Calculated properties

1. an O vacancy with added 2 F near the interface of amorphous SiO2 on amorphous InGaZnO4, 5.6 Å into the amorphous SiO2 from interface 1: HISS (remark: one site in one model; not checked against measurements) passivation reaction energy (negative if exothermic) exchanging atoms with F2 molecules (Fermi level at mid-gap of amorphous InGaZnO4) -4.48 eV, passivation reaction energy (negative if exothermic) from 2 HF, releasing H2 (Fermi level at mid-gap of amorphous InGaZnO4) 1.60 eV